HSE06 predicts that the point defect As_O in o-HfO₂ (Pca2₁) (on the 4a site with 3 Hf + 1 O neighbours at a mean 2.21 Å) (remark: an unsure finite-size correction; the host's gap may be too narrow; not checked against measurements) has a (5+/3+) charge transition level above the VBM of 2.28 eV and a (5+/3+) charge transition level below the CBM of 3.79 eV.